Calculated properties

[DFT-r2SCAN] diffusion of the pair of substitutional W and a vacancy on Al sites along the (112)[1-10] symmetric tilt grain boundary in θ-CuAl2 (remark: not checked against measurements; the defect's lowest form includes an antisite, and might come apart): defect segregation energy with respect to bulk CuAl₂ (negative = bound) = -1.25 eV
[DFT-HSE06] a Ga dangling bond (backed by three As) near the interface of HfO2 on GaAs(110), 1.0 Å into the GaAs from interface 2, the lower (110) face of GaAs against HfO2, total charge 0, reaction: Ga• + NH3 → Ga-NH2 + H (remark: one path at one site in one model; the released atom ends up bonded, not free; not checked against measurements): transition-state energy relative to the isolated neutral dangling bond and gas-phase NH₃ = 1.27 eV, formation energy of the final state from the neutral dangling bond and gas-phase NH₃ = 0.29 eV
[DFT-r2SCAN] monoclinic ZrO2 [P21/c], C on O's site next to La on Zr's site, charge -1, on the O site with 4 Zr at 2.15 to 2.27 Å (remark: such values missed their lab check, which had only other elements): Zr 3d binding energy shift from the defect-free crystal in the initial-state approximation, for one atom 2.6 Å from the defect centre (lower value of 2 site types at this distance) = -1.03 eV, initial-state chemical shift of the zirconium 3d binding energy, referenced to the perfect lattice, for the atom with the higher value of 2 distinct kinds lying 2.6 Å from the centre of the defect = -0.92 eV, initial-state ΔBE(Zr 3d) vs. defect-free crystal (single atom at r = 2.9 Å from defect center) = -0.30 eV
[LC-ωPBE-D3(BJ)/SMD//B3LYP-D4] aqueous SiH(SiH₃)(OH)-H + OH⁻ reaction (Si-H cleavage, Si cluster model), 3 further explicit waters, etchant at 1 mol/L, associative path (remark: this method missed its lab check): ΔG‡ at 25 °C (maximum rise in G from the reactants or any prior minimum) = 54.1 kJ/mol, decadic logarithm of the Eyring–Polanyi rate per bond in s⁻¹ at 25 °C with etchant at 1 mol dm⁻³ = 3.3
[G0W0@r²SCAN + r²SCAN+rVV10 relaxation energies] zinc telluride ZnTe, Bi-for-Te substitution (remark: spin-orbit coupling matters here, and is left out; not converged with the cell's size; not checked against measurements): acceptor ionization energy (0/−) = 0.66 eV
[DFT-r2SCAN] InGaZnO4 (R3m) with Sc on 11.1% of the Ga sites (1.4×10²¹ cm⁻³), crystal with Ga and Zn in separate layers, periodic array of neutral dopants, at the undoped r2SCAN lattice, no spin-orbit coupling (remark: not checked against measurements): v_doped/v_undoped (conduction band velocity, supercell folding corrected, at the filling level for one electron per dopant) = 0.99, conduction-band spectral weight after unfolding, at the energy one electron per impurity atom would reach = 97 %, Sc character of the conduction band at the Fermi level corresponding to one electron per dopant = 0.8 %, contribution of the replaced host atom to the conduction band before doping, at the Fermi level for one electron per dopant = 1.8 %
[ωB97M-V//r²SCAN+rVV10 with a CCSD(T) cluster correction] OH-terminated α-cristobalite SiO₂(101) (4.9 single silanols/nm²), etch step (*O)2SiF2 + HCl(g) + H2O(g) → (*O)SiClF2 + *OH + H2O(g) (HCl breaking the Si-O back bond, with H2O as the proton's relay; once the site has reacted with 1 HF), 1.63 nm² cell (remark: not checked against measurements; a proton is already shared or passed in the adsorbed state): combined adsorption energy of the two reactant molecules before reaction (negative = exothermic) = -0.69 eV
[r²SCAN molecular dynamics] rearranged form of bare monoclinic HfO2(001), then modified (added HCl: 5.7 per nm²), recoil ejection of HfCl2 from the surface, kick along the outward normal to the group HfCl2 as a whole with ligands that it shared with its neighbours, which has 5 Hf-O and 1 Cl-Hf bonds to the surface and whose Hf lies 2.20 Å below the highest atom, 1.06 nm² cell at 0 K, one trajectory after a recoil of 10.75 eV (remark: may be off, as the trajectory didn't conserve energy well): ejection angle from the surface normal as the HfCl₂(OH)₂ clears the surface = 16 degrees, in-plane translational energy of HfCl₂(OH)₂ on leaving the surface = 0.04 eV, internal kinetic energy E_kin,int of HfCl₂(OH)₂ on clearing the surface = 0.80 eV, lattice kinetic energy as the departing HfCl₂(OH)₂ clears the slab = 3.44 eV, Δr_max of the slab atoms as the ejected HfCl₂(OH)₂ comes clear = 2.36 Å
[RPBE] Sn at the W(001)/TiN(001) coincidence interface, one solute atom per 0.80 nm², matched at 8:9 surface cells, rotated by 45°, TiN strained by -0.2% and -0.2% (remark: not checked against measurements; an idealized interface, with no sites tried inside the TiN): segregation energy at the preferred site with respect to the substitutional position in bulk W (negative = exothermic) = -1.80 eV
[DFT-r2SCAN] aluminum nitride AlN [F4̄3m, cubic], in tension along [110], other stresses relaxed (remark: not checked against measurements): engineering strain at the peak of the tensile stress–strain curve = 18.6 %
[RPBE on r²SCAN geometries] NbAl₃ intermetallic [I4/mmm, tetragonal], Rh solute, rich limits set by the pure elements or spontaneous vacancies, ignoring other compounds (remark: the same calculation in r2SCAN missed its lab check): equilibrium activation energy Q for diffusion via Al vacancies in the Nb-rich limit, measured from its lowest-energy site = 3.39 eV, equilibrium activation energy for diffusion by the Al vacancy mechanism, relative to its most stable site (Al-rich limit) = 5.49 eV
[HSE06+D3(BJ)] molybdenum vacancy near the interface of amorphous SiO₂ on monolayer MoS₂, 3.1 Å into the monolayer MoS2 from interface 1, at a site bonded to 6 S (remark: one site in one model; includes a wider rearrangement of the stack; the carrier is trapped on other atoms nearby; a broken-symmetry spin state; this method missed its lab check): vertical 0 → -1 transition level above the valence band maximum of monolayer MoS₂ = 1.25 eV, E_rel (q: 0 → -1, after the vertical transition) = 0.19 eV, vertical -1 → 0 transition level above the valence band maximum of monolayer MoS₂ = 0.82 eV, E_rel (q: -1 → 0, after the vertical transition) = 0.23 eV, mass-weighted distortion ΔQ (0/-1) = 2.9 amu^½ Å
[DFT-r2SCAN] h-BN [P63/mmc], Be on B's site next to a vacancy of N, at the measured lattice, charge +2: B Bader charge (one atom, 1.6 Å from the defect center) = 2.21 e, N Bader charge (one atom, 1.8 Å from the defect center) = -2.22 e, N Bader charge (one atom, 2.2 Å from the defect center) = -2.25 e, B Bader charge (one atom, 2.3 Å from the defect center) = 2.23 e, N Bader charge (one atom, 2.3 Å from the defect center) = -2.22 e, B Bader charge (one atom, 2.6 Å from the defect center) = 2.14 e
[DFT-r2SCAN] Mo [Im3̄m, cubic], complex of an interstitial N atom and a substitutional S_Mo defect, 108-site supercell, 2.40 Å apart, sharing no host neighbours, N beside 5 Mo: relaxation volume change ΔV_rel on pairing = 0.3 Å³, largest displacement among the host lattice atoms = 0.26 Å, q_Bader(N) = -1.38 e, nearest N–Mo separation = 1.99 Å, q_Bader(S) = -0.95 e, nearest S–Mo separation = 2.34 Å
[r²SCAN+rVV10//rev-vdW-DF2] reaction 1/2 [Cu(iPr-amd)]2(g) + 1/2 N2O(g) → Cu(s) + CH3CH(CH3)NC(CH3)NC(CH3)CH3(g) + 1/2 N2(g) + 1/2 H2O(g), iPr-amd: N,N'-diisopropylacetamidinate (remark: this method missed its lab check, putting depositions too far uphill): reaction energy from total electronic energies = -0.93 eV, free energy change of the reaction at 200 °C, 1 bar of each gas = -1.96 eV, free energy change of the reaction at 300 °C, 1 bar of each gas = -2.15 eV, free energy change of the reaction at 400 °C, 1 bar of each gas = -2.35 eV
[r²SCAN with HSE06 band edges] rhombohedral perovskite LaAlO₃, Ni interstitial defect, with the pure elements as reservoirs (remark: a lower state may be missing; not checked against measurements): formation energy (E_F = E_g/2) = 4.19 eV, preferred defect charge q with the electron chemical potential at mid-gap = 1 e